| compound | symmetry | system | functional | calculated electronic band gap [eV] | measured |
|---|---|---|---|---|---|
| MgScCo4 | F-43m | - | DFT (r2SCAN) | 0.00 | - |
| alpha-tungstic oxide | #130 | +3% uniaxial strain parallel to [110] | DSH | 2.32 | unstrained WO3 (P21/c): band gap 2.6 eV |